DFT results

Q: What does r2SCAN+rVV10 give for the CrN5Nb2Ta2(110) surface (No. 107) (8.6 Å thin film) (remark: not the ground state)?
A: The mean density of states in a window of roughly ±0.2 eV centred on EF is 0.271 states/eV per atom, the spin polarisation near the Fermi level is 4.97 % and the maximum spin magnetic moment on a single atom is 3.069 Bohr magnetons.

Task: estimate the optB88-vdW result for the Ge3MgSr(110) surface (No. 63) (8.5 Å thin film).
Answer: mean density of states in a window of roughly ±0.2 eV centred on EF 0.270 states/eV per atom

Q: What does r²SCAN give for a (110)-oriented film of Pt2SrZr (slab thickness of about 10 Å, indexed in the ordered cell, Sr atoms nearest the surface replaced with La)?
A: The mean density of states in a window of roughly ±0.2 eV centred on EF is 0.512 states/eV per atom.

Task: estimate the HSE result for a (10-10)-oriented film of Pd2ScSn (slab thickness of about 12 Å, indexed in the ordered cell, Pd atoms nearest the surface replaced with Pt).
Answer: mean density of states in a window of roughly ±0.2 eV centred on EF 0.491 states/eV per atom

Q: What does GGA-PBEsol give for the (110) surface of Pt3Ag5 (P4/mmm) (9.9 Å film)?
A: The mean density of states in a window of roughly ±0.2 eV centred on EF is 0.694 states/eV per atom.

Task: estimate the optB88-vdW result for the AsC2Hf4S(11-20) surface (No. 187) (5.0 Å thin film).
Answer: mean density of states in a window of roughly ±0.2 eV centred on EF 0.574 states/eV per atom

Q: What does HSE give for the (100) surface of Rh4Zn3Sb (I4/mmm) (6.5 Å film)?
A: The mean density of states in a window of roughly ±0.2 eV centred on EF is 0.367 states/eV per atom.

Q: What does r2SCAN+SOC give for Au2RhSc (No. 119)?
A: The mean density of states in a window of roughly ±0.2 eV centred on EF is 0.408 states/eV per atom and the average vF is 4.941 10⁵ m/s.

Task: estimate the HSE result for the Ag8In2Sn(110) surface (No. 12) (8.1 Å thin film).
Answer: mean density of states in a window of roughly ±0.2 eV centred on EF 0.279 states/eV per atom

Q: What does GGA-PBEsol give for the (10-10) surface of Mg3Rh2NiIn3 (P-62m) (13.1 Å film) (remark: doubtful)?
A: The mean density of states in a window of roughly ±0.2 eV centred on EF is 0.485 states/eV per atom.

Q: What does PBEsol+SOC give for the Co2Ni8Zn(100) surface (No. 12) (6.1 Å thin film)?
A: The mean density of states in a window of roughly ±0.2 eV centred on EF is 1.404 states/eV per atom, the maximum spin magnetic moment on a single atom is 1.971 Bohr magnetons and the largest orbital moment magnitude on any atom is 0.144 Bohr magnetons.

Q: What does GGA-PBEsol give for TiCoNiZn (F-43m)?
A: The mean density of states in a window of roughly ±0.2 eV centred on EF is 0.872 states/eV per atom and the average vF is 2.752 10⁵ m/s.

Q: What does r2SCAN+rVV10 give for the AlCoFe4(110) surface (No. 123) (7.9 Å thin film)?
A: The mean density of states in a window of roughly ±0.2 eV centred on EF is 0.583 states/eV per atom, the spin polarisation near the Fermi level is -47.37 % and the maximum spin magnetic moment on a single atom is 2.996 Bohr magnetons.

Task: estimate the HSE result for Al3Mg3RhSi2 (No. 189) (remark: doubtful).
Answer: mean density of states in a window of roughly ±0.2 eV centred on EF 0.331 states/eV per atom

Q: What does r²SCAN give for the Ge2V3W3(10-10) surface (No. 155) (5.9 Å thin film)?
A: The mean density of states in a window of roughly ±0.2 eV centred on EF is 0.886 states/eV per atom.

Q: What does MS0 give for MgLaZn2In (I-4m2)?
A: The mean density of states in a window of roughly ±0.2 eV centred on EF is 0.542 states/eV per atom.

Task: estimate the r2SCAN+SOC result for the Al4Mo(100) surface (No. 87) (9.8 Å thin film).
Answer: mean density of states in a window of roughly ±0.2 eV centred on EF 0.454 states/eV per atom

Q: What does DFT-LDA give for AuScY2 (No. 44)?
A: The mean density of states in a window of roughly ±0.2 eV centred on EF is 1.084 states/eV per atom and the average vF is 2.515 10⁵ m/s.

Q: What does GGA-PBEsol give for Ga2Ge2La (No. 164)?
A: The mean density of states in a window of roughly ±0.2 eV centred on EF is 0.391 states/eV per atom.

Task: estimate the optPBE-vdW result for the AuPd4(001) surface (No. 71) (6.9 Å thin film).
Answer: mean density of states in a window of roughly ±0.2 eV centred on EF 2.013 states/eV per atom

Q: What does optB88-vdW give for the FeSi-type AlPd(110) surface (3.4 Å thin film) (remark: doubtful)?
A: The mean density of states in a window of roughly ±0.2 eV centred on EF is 0.587 states/eV per atom.

Task: estimate the HSE result for the AlCu2Ni(100) surface (No. 139) (5.3 Å thin film).
Answer: mean density of states in a window of roughly ±0.2 eV centred on EF 0.309 states/eV per atom

Task: estimate the WC result for AlNi4Zn (No. 12).
Answer: mean density of states in a window of roughly ±0.2 eV centred on EF 0.792 states/eV per atom

Q: What does GGA-PBEsol give for the (110) surface of TiNb2Cu (P4mm) (9.2 Å film)?
A: The mean density of states in a window of roughly ±0.2 eV centred on EF is 1.060 states/eV per atom.